DFT results

compound; symmetry; system; functional; remark; ⁶⁹Ga isotropic hyperfine coupling [MHz]; anisotropic part (A∥ − a_iso)/2 of the ⁶⁹Ga hyperfine interaction [MHz]
wurtzite GaN; -; complex of a tin substitutional on gallium and a cadmium substitutional on gallium, charge +1, spin 1/2, about Cs symmetry, nucleus: Ga with 4 N at 1.92 to 1.98 Å, 5.2 Å from the atom with the most spin, mean of 2 alike; PBEsol on HSE06 geometries; the isotropic part lacks core polarization; -12.7; 2.74
β-Ga2O3; C2/m; Ti on Ga's site, charge 0, spin 1/2, on the Ga site with 6 O at a mean 2.00 Å, about Cs symmetry, nucleus: Ga with 6 O at 1.93 to 2.07 Å, 3.07 Å from the atom with the most spin, mean of 2 alike; DD-PBE0 on HSE06 geometries; the isotropic part lacks core polarization; 120; 1.34